Computed values

CePa3O8 (R-3m) by HSE -> calculated gap of one spin 5.52 eV
Sr3AgAu2 (Cmmm) by r²SCAN -> wavelength (dip in reflectance) 610 nm, reflectance (dip in reflectance) 39 %
LaCm2N3 (C2/m) by r²SCAN -> states at the Fermi level per eV per atom of its element (La 5d) 0.039, states at the Fermi level per eV per atom of its element (La 4f) 0.020, states at the Fermi level per eV per atom of its element (Cm 6d) 0.030, states at the Fermi level per eV per atom of its element (Cm 5f) 0.037, states at the Fermi level per eV per atom of its element (N 2p) 0.071
cubic pyrochlore bismuth pyrotitanate by r²SCAN shifted to the HSE06 gap -> refractive index at long wavelengths 2.58, electronic permittivity 6.63, refractive index at 589 nm 2.72, Abbe number 14, onset of direct absorption at 1 per μm 3.93 eV, calculated onset above band gap 0.02 eV
Na4PuMo4O16 (I4_1/a) by r²SCAN+U -> mean Bader basin volume (Na) 8.7 Å³, mean Bader basin volume (Pu) 15.1 Å³, mean Bader basin volume (Mo) 10.2 Å³, mean Bader basin volume (O) 16.3 Å³
Sr4Se3S (P2/c) by r²SCAN+rVV10 -> formation energy -2.4 eV/atom
CaLaMg2 (P4/mmm) by r²SCAN -> reflectance (450 nm) 52 %, reflectance (550 nm) 60 %, reflectance (633 nm) 56 %, reflectance (650 nm) 58 %
MgMo2Ir3 (P4/mmm) by r²SCAN -> resistivity times mean free path along worst axis 10.2 ×10⁻¹⁶ Ω m²
Mo2Ru5SiB2 (P4/mbm) by r²SCAN -> electrons per atom (filled shells, Mo 4d) 5.0, band centre from the Fermi level (filled shells, Mo 4d) -3.05 eV, electrons per atom (filled shells, Ru 4d) 7.3, band centre from the Fermi level (filled shells, Ru 4d) -3.50 eV, electrons per atom (filled shells, Si 3p) 2.6, band centre from the Fermi level (filled shells, Si 3p) -4.86 eV
Sc4Hf3ZrN8 (R-3m) by r²SCAN (remark: metallic, and in good metals electrons carry most of the heat) -> bulk over shear modulus 1.33, longitudinal sound speed 7.65 km/s, transverse sound speed 4.69 km/s, mean sound speed 5.18 km/s, Debye temperature 683 K, minimum lattice thermal conductivity 1.9 W/(m K)
EuCu3Mn4O12 (Im-3) by r²SCAN+U -> nearest neighbours (Mn–O) 1.92 Å, nearest neighbours (Cu–O) 1.95 Å, nearest neighbours (Eu–O) 2.55 Å
PuIr6Si4 (P-6m2) by r²SCAN -> nearest neighbours (Ir–Si) 2.40 Å, nearest neighbours (Pu–Si) 3.07 Å